First-principles data

Q: What does LDA give for the (100) surface of SrCu2O3 [Cmmm] (9.8 Å film)?
A: The near-Fermi-level density of states (DOS, window half-width ≈ 0.2 eV) is 0.644 states/eV per atom.

Q: What does LDA give for an As(Se) center in beta-InSe (1/16 substitution) (remark: doubtful: it includes the strain energy of another functional's geometry)?
A: The ΔE_sub is 1.52 eV.

Task: estimate the HSE06 result for the (11-20) surface of HgCd2S2Se [P3m1] (6.3 Å film).
Answer: conduction band minimum below the vacuum level 3.92 eV

Task: estimate the PBE result for the (100) face of MoTaW [I4mm, No. 107] (slab thickness = 4.8 Å) (remark: doubtful: it includes the strain energy of another functional's geometry).
Answer: specific surface energy 3.79 J/m^2